We ran MACE-MPA-0 (machine-learned potential) on MgZn4O5 (P3m1) (-0.5% biaxial strain in the (0001) plane) and found that its strain energy per atom is 0.415 meV per atom and its mean in-plane stress (negative in compression) is -1.085 GPa.
We ran GGA-PBEsol on Ta₃SiC₄ (P4̄3m) (+2.25% shear strain between [001] and [110]) and found that its density of states within about 0.2 eV of the Fermi energy is 0.545 states/eV per atom, its strain energy per atom is 1.723 meV per atom and its shear stress τ is 1.879 GPa.